First-principles data

Q: What does ωB97X-D3(BJ) give for gaseous Sb(CF3)Cl2⁻ (doublet, anion of: dichloro(trifluoromethyl)antimony)?
A: The antimony–carbon distance is 2.231 angstrom, the centre-to-ligand Sb–Cl distance is 2.558 angstrom, the angle between the Sb–C and Sb–Cl bonds is 86 deg and the ∠Cl–Sb–Cl is 161 deg.

Q: What does HSE06 give for Al at an interstitial site in zinc-blende Ge0.5Si0.5 (ordered host, defect in charge state +1) (remark: from a small supercell, whose images affect the defect strongly)?
A: The d_Al–Si (4 nearest Si) is 2.50 angstrom, the Al–Si bond-stretching stiffness for each of the 4 Si atoms closest to Al is 4.8 eV/Å², the d_Al–Ge (6 nearest Ge) is 2.83 angstrom and the Al–Ge bond-stretching stiffness for each of the 6 Ge atoms closest to Al is 2.0 eV/Å².

Q: What does r2SCAN ΔSCF on r2SCAN+rVV10 geometries give for a Si atom (bonded to O and 3 C) of intact adsorbed SiMe3(OMe) on Mo(110), with half a layer of O in threefold hollows (2×1) (coverage 0.89 per nm²) (remark: not checked against measurements; at best metastable, as a reacted form is lower; the hole is probably overscreened in this small cell)?
A: The core-level Si 2p3/2 binding-energy shift (relative to Si bonded to O and 3 C in gaseous SiMe3(OMe), after adding the adsorbate-free surface's work function) is 0.15 eV and the final-state (screening) part of the Si 2p3/2 shift (relative to Si bonded to O and 3 C in gaseous SiMe3(OMe), after adding the adsorbate-free surface's work function) is -1.58 eV.

Task: estimate the HSE06 result for O vacancy near the amorphous HfO2/amorphous Al2O3 interface (0.1 Å into the amorphous Al2O3 from interface 1, total charge 0, reaction: the O vacancy + H2 → 2 H on its cations) (remark: one path at one site in one model; may include a change elsewhere in the stack; not checked against measurements).
Answer: energy of the final state with respect to the neutral site plus free H2 -1.61 eV